Computed values

crystal & symmetry & case & functional & remark & defect formation energy relative to the lowest-energy Re site at the Cu-rich limit where a native defect becomes spontaneous [eV] & defect formation energy relative to the lowest-energy Re site at the Al-rich limit where a native defect becomes spontaneous [eV] & E$_{f}$ − E$_{f}$,min for Re sites at mid-range chemical potentials [eV] \\
\hline
CuAl2 & I4/mcm & Re on Al's site & DFT-PBEsol & not checked against measurements & 0.00 & 1.32 & 0.65 \\